## ordered Hf0.5Zr0.5O2 (Pc, no. 7), magnesium–scandium complex (Mg_Hf–Sc_Hf), an ordered alloy
HSE06 results
remark: the host may rearrange around Mg_Hf–Sc_Hf(0); the host may rearrange around Mg_Hf(0)
pair binding energy for neutral defects (positive means attraction): 1.17 eV

## monoclinic ZrO2 (P2_1/c, no. 14), gallium–tantalum complex (Ga_Zr–Ta_Zr)
HSE06 results
remark: the host may rearrange around Ga_Zr–Ta_Zr(+2); the host may rearrange around Ga_Zr(+2)
pair binding energy for Fermi level at the host's own trapped hole's level (positive means attraction): -0.06 eV

## polar orthorhombic HfO2 (Pca2_1, no. 29), aluminum–tantalum complex (Al_Hf–Ta_Hf)
HSE06 results
remark: some electrons of Al_Hf–Ta_Hf(-8) may be the host's own; Al_Hf–Ta_Hf(-8) may not be converged; some electrons of Ta_Hf(-5) may be the host's own; Ta_Hf(-5) may not be converged
pair binding energy for E_F at the CBM (positive means attraction): -0.05 eV

## α-Al2O3, calcium–nitrogen complex (Ca_Al–N_O)
HSE06 results
remark: Ca_Al–N_O(+4) can rearrange into a lower defect; Ca_Al–N_O(+4) may not be converged; the host may rearrange around Ca_Al–N_O(+4)
pair binding energy for (Ca_Al-N_O)^{+4} formed from Ca_Al^{+1} + N_O^{+3} (positive means attraction): 2.33 eV

## diamond (C), boron–vacancy pair (B_C–V_C)
r2SCAN results
pair binding energy for (B_C-V_C)^{+1} formed from B_C^{-1} + V_C^{+2} (positive means attraction): 2.81 eV
pair binding energy for (B_C-V_C)^{0} formed from B_C^{-1} + V_C^{+1} (positive means attraction): 2.21 eV
pair binding energy for (B_C-V_C)^{-1} formed from B_C^{-1} + V_C^{0} (positive means attraction): 1.21 eV
pair binding energy for (B_C-V_C)^{-2} formed from B_C^{-1} + V_C^{-1} (positive means attraction): -0.77 eV